First-principles data

substrate-free Hf₀.₅Zr₀.₅O₂ film 6 cation layers thick, cut parallel to the (101) plane of the tetragonal P42/nmc crystal, indexed with a 3.6 × 3.6 × 5.2 Å unit cell, Hf and Zr alternating plane by plane, unpassivated faces, 2 Ga at Hf sites plus 1 vacant O site per 45 Å² cell, dopants in the outermost cation layer by r²SCAN on r²SCAN+rVV10 geometries (remark: not checked against measurements; the doped film is only metastable) → Ga incorporation energy per Ga (β-Ga₂O₃ in, monoclinic HfO₂ out) 0.173 eV per Ga, ΔE_vac(doped) − ΔE_vac(undoped) with ΔE_vac taken as dopant-side face minus far face 0.03 eV
freestanding ZrO₂ membrane with (1̄11) faces and 6 cation layers, derived from the monoclinic P21/c polymorph, bare slab, 2 Ga_Zr + 1 V_O per 44 Å² cell, Ga in the topmost cation layer by LDA on r²SCAN+rVV10 geometries (remark: not checked against measurements) → Ga incorporation energy per Ga (β-Ga₂O₃ in, monoclinic ZrO₂ out) 0.531 eV per Ga, ΔE_vac(doped) − ΔE_vac(undoped) with ΔE_vac taken as dopant-side face minus far face 0.26 eV